First-principles data

RPA, on RPBE's structures run on NdRh6Sb4 (P-6m2), (0001) surface finished: E_ads^RPA(CO) = -2.07 eV
r²SCAN+U, scaled to measurement run on MgSb2O6 (P-31m) finished: Mn²⁺ luminescence energy from r2SCAN+U = 2.16 eV
the study of doping limits (r²SCAN, against HSE06's band edges) run on orthorhombic Cu3PS2Se2 (Pmn21, orthorhombic) finished: n-type doping limit below the conduction band minimum = 1.01 eV, p-type doping limit relative to the valence band maximum = -0.99 eV, lower of the n-type and p-type doping limits = -0.99 eV
r2SCAN run on Ta2W3N6 (P63/mcm) finished: mass per unit volume = 13.82 g/cm^3, signed distance to the hull of all other phases (positive above) = 116 meV atom⁻¹, cohesive energy per atom = 6.95 eV per atom, density of states at the Fermi energy = 0.32 per eV per atom
r²SCAN+rVV10 run on monoclinic O8P4 (C2/c, monoclinic), (010) facet finished: surface energy per unit area = 0.2 J/m2
r2SCAN run on MoNi2Ir (Pnma) finished: V/N = 13 Å³/atom
r2SCAN run on chalcopyrite-type AgFeS2 finished: lowest formation energy of an A_B + B_A antisite defect pair = 1.46 eV
RPBE run on tetragonal Cu2LuSi2 (I4/mmm, tetragonal), (103) facet finished: H adsorption energy (RPBE) = -0.112 eV
r²SCAN+rVV10 run on LaP7 (P21/c), (21-2) surface finished: ionization energy = 4.9 eV
r2SCAN run on orthorhombic GaGeInS (I212121, orthorhombic) finished: V/N = 25 Å³/atom
r2SCAN run on Li5BiO5 (C2/m) finished: mass per unit volume = 4.64 g/cm^3, signed distance to the hull of all other phases (positive above) = -1 meV atom⁻¹, cohesive energy per atom = 3.97 eV per atom
r2SCAN run on cubic CRh3Y (Pm-3m, cubic) finished: V/N = 14 Å³/atom